DFT results

compound	symmetry	case	functional	volume per atom [Å3/atom]
TaWIr3Co3	Amm2, #38	at 5 GPa	PET-OMat-S (machine-learned potential)	13.3